{"formula": "clean TiN(100)", "case": "dicarbonyl(methylcyclopentadienyl)(nitrosyl)molybdenum adsorbed on a full inhibitor layer of aniline (bound by aniline → C6H6N* + ½ H2; 4.5 per nm²), lateral cell area: 1.78 nm²", "xc": "transition-state theory on optB88-vdW//r²SCAN+rVV10", "remark": "not checked against measurements; its electronic state is in doubt; with estimated vibrations", "log10 of the molecular desorption rate constant in s⁻¹ at 150 °C": 11.8, "log10 of the molecular desorption rate constant in s⁻¹ at 250 °C": 13.0}
{"formula": "Cu (111), bare", "case": "(2,4-dimethylpentadienyl)(ethylcyclopentadienyl)ruthenium adsorbed on a full inhibitor layer of 3-hexyne (bound by hexyne → C6H9* + ½ H2; 2.7 per nm²), lateral cell area: 1.48 nm²", "xc": "transition-state theory on r²SCAN+rVV10", "remark": "not checked against measurements; with estimated vibrations", "log10 of the molecular desorption rate constant in s⁻¹ at 150 °C": 12.5}
{"formula": "(101)-oriented α-cristobalite SiO2 capped with 4.9 Cl atoms per nm² of surface", "case": "(cyclopentadienyl)tris(dimethylamido)hafnium adsorbed, lateral cell area: 1.63 nm²", "xc": "transition-state theory on optB88-vdW//r²SCAN+rVV10", "remark": "not checked against measurements", "log10 of the molecular desorption rate constant in s⁻¹ at 150 °C": 9.6, "log10 of the molecular desorption rate constant in s⁻¹ at 250 °C": 11.2, "log10 of the molecular desorption rate constant in s⁻¹ at 350 °C": 12.3, "log10 of the molecular desorption rate constant in s⁻¹ at 450 °C": 13.1}
{"formula": "bare Ru(0001)", "case": "(2,4-dimethylpentadienyl)(ethylcyclopentadienyl)ruthenium adsorbed on a full inhibitor layer of ethanol (bound by EtOH → C2H5O* + ½ H2; 5.7 per nm²), 1.57 nm² cell", "xc": "transition-state theory on r²SCAN+rVV10", "remark": "not checked against measurements; with estimated vibrations", "log10 of the molecular desorption rate constant in s⁻¹ at 150 °C": 12.9}
{"formula": "amorphous HfO2 with 6.7 OH per nm²", "case": "dimethylbis(methylcyclopentadienyl)hafnium adsorbed on a full inhibitor layer of acetylacetone (enol) (bound by Hacac + OH* → C5H7O2* + H2O; 3.3 per nm²), less one molecule per cell,, 1.19 nm² cell", "xc": "transition-state theory on rev-vdW-DF2//r²SCAN+rVV10", "remark": "not checked against measurements; one patch of a glass that a learned potential made; with estimated vibrations", "log10 of the molecular desorption rate constant in s⁻¹ at 150 °C": 12.2}